Simulation summary

Pd-Co-Pt-Ni compound PdCo2Pt5Ni2 (P2/m, monoclinic), +2% uniaxial strain along [100] by DFT (r2SCAN) => density of electronic states g(E) within roughly 0.2 eV on either side of the Fermi level 0.832 states/eV per atom, electron spin polarization in an energy window around E_F -50.75 %, largest local spin magnetic moment μ_spin 2.230 μB, strain energy 4.296 meV atom⁻¹, uniaxial stress (+ tensile, − compressive) 4.963 GPa
Ti-Nb-Ir compound TiNb5Ir2 (P-4m2, tetragonal) by hybrid DFT (HSE06) => density of electronic states g(E) within roughly 0.2 eV on either side of the Fermi level 0.388 states/eV per atom
NiAlSn (F-43m), on the lattice of NiAlGe by DFT (LDA) => density of electronic states g(E) within roughly 0.2 eV on either side of the Fermi level 0.286 states/eV per atom, mean carrier speed at the Fermi energy 10.48 10⁵ m/s, largest local spin magnetic moment μ_spin 0.000 μB
ordered SrZn2Ge0.5Si1.5 (P-4m2, tetragonal), -1% biaxial strain in the (001) plane by WC => density of electronic states g(E) within roughly 0.2 eV on either side of the Fermi level 0.180 states/eV per atom, strain energy 1.682 meV atom⁻¹, avg. in-plane stress (+ = tension) -1.470 GPa
Ti-Pd-Cu compound TiPd2Cu4 (C2/m, monoclinic), on the lattice of TiPd2Au4 by DFT (r2SCAN) => density of electronic states g(E) within roughly 0.2 eV on either side of the Fermi level 0.463 states/eV per atom
Ca2NbO4 (calcium niobium oxide) (I4/mmm, tetragonal) by DFT (LDA) => density of electronic states g(E) within roughly 0.2 eV on either side of the Fermi level 0.352 states/eV per atom
CsCl-type RhAl, -2% biaxial strain in the (110) plane by TASK => density of electronic states g(E) within roughly 0.2 eV on either side of the Fermi level 0.259 states/eV per atom, mean carrier speed at the Fermi energy 6.125 10⁵ m/s
Y-Pd-In compound Y3Pd2In3 (P-62m, hexagonal), -2.4% biaxial strain in the (0001) plane by r2SCAN+D3(BJ) (remark: doubtful) => density of electronic states g(E) within roughly 0.2 eV on either side of the Fermi level 0.636 states/eV per atom, strain energy 10.38 meV atom⁻¹
Sc4AuNi2Zn (R-3m) by WC => density of electronic states g(E) within roughly 0.2 eV on either side of the Fermi level 0.779 states/eV per atom
Co3PtNi2 (P2/m), +2.25% uniaxial strain along [010] by DFT (r2SCAN) => density of electronic states g(E) within roughly 0.2 eV on either side of the Fermi level 0.780 states/eV per atom, electron spin polarization in an energy window around E_F -65.11 %, largest local spin magnetic moment μ_spin 2.071 μB, strain energy 6.356 meV atom⁻¹, uniaxial stress (+ tensile, − compressive) 7.385 GPa
Ta-Ti-Ru compound TaTiRu2 (Pmma, orthorhombic), +1.5% biaxial strain in the (010) plane, other dimensions held by DFT (r2SCAN) => density of electronic states g(E) within roughly 0.2 eV on either side of the Fermi level 0.595 states/eV per atom, strain energy 9.510 meV atom⁻¹, avg. in-plane stress (+ = tension) 6.876 GPa
W3NP (I4/mcm, tetragonal) by hybrid DFT (HSE06) => density of electronic states g(E) within roughly 0.2 eV on either side of the Fermi level 0.333 states/eV per atom